Calculated properties

Task: estimate the PBEsol result for C(i)^0 in Zr4C3Si in P63/mmc, #194 (supercell size: 64 atoms, reference: pure elements) (remark: doubtful).
Answer: defect formation enthalpy ΔHf 0.87 eV